α-cristobalite SiO2(101) surface with 4.9 single silanol groups per nm², C atom (in C2H8HfInO3; bonded to 3 H and In; one of 2 alike) of the adsorbed product of the step Hf-O-H* + InMe3 → Hf-O-InMe2* + CH4 (earlier: HfCl4 binds at O-H and loses Cl as HCl, then H2O replaces the grafted group's Cl with OH, releasing HCl (three times)), adsorbed at a surface density of 0.61 × 10¹⁴ per cm² / HSE06 ΔSCF on r²SCAN+rVV10 geometries (remark: not checked against measurements; the product may have lower forms) / core-level C 1s binding-energy shift (relative to C bonded to 3 H and In in gaseous InMe3): 0.05 eV